DFT (PBE) predicts that a (001)-oriented surface of B1 InN (11.6 Å slab) has a density of states within about 0.2 eV of the Fermi level of 0.063 states/eV per atom.
DFT (PBEsol) predicts that a (001)-oriented surface of B20 RhSn (5.1 Å slab) has a density of states within about 0.2 eV of the Fermi level of 0.544 states/eV per atom.
DFT (PBEsol) predicts that a (110)-oriented surface of β-AlPt (13.0 Å slab) has a density of states within about 0.2 eV of the Fermi level of 0.347 states/eV per atom.
DFT-LDA predicts that a two-dimensional crystal of MoReS3Se [Pm] (1L) has a density of states within about 0.2 eV of the Fermi level of 0.561 states/eV per atom.